Simulation summary

Q: What does r2SCAN+rVV10 give for triclinic C6H10N4O8S2Zn (space group P-1, no. 2)?
A: The bulk modulus K is 33 GPa.

Task: estimate the DFT (r2SCAN) result for tetragonal Ca3Ga2Sn2SiO12 (space group I41/acd, no. 142).
Answer: E_hull 0.0 meV/atom, cohesive energy 5.50 eV/atom, ρ_calc 4.91 g cm⁻³ and spin-orbit-corrected formation energy per atom -2.640 eV/atom

Q: What does DFT (r2SCAN) give for tetragonal Ir2InB2 (space group I4/mmm, no. 139)?
A: The In-site Vzz is -12.2 ×10²¹ V/m², the asymmetry parameter η of the In EFG tensor is 0.00, the In quadrupolar coupling constant CQ (absolute value) is 228 MHz, the frequency of the uppermost In NQR line is 38.0 MHz, the B-site Vzz is -1.28 ×10²¹ V/m² and the asymmetry parameter η of the B EFG tensor is 0.00.

Task: estimate the r2SCAN+U shifted to the HSE06 gap result for orthorhombic NiCr2O4 (nickel chromite) (space group Ima2, no. 46).
Answer: direct absorption onset at α = 1 μm⁻¹ 3.72 eV, calculated E_onset − Eg 0.04 eV, direct absorption onset at α = 10 μm⁻¹ 4.19 eV, α at 589 nm (direct transitions only) 0.00 per μm and η_max of an ideal 0.5 μm thick solar cell (direct transitions only) 0.4 %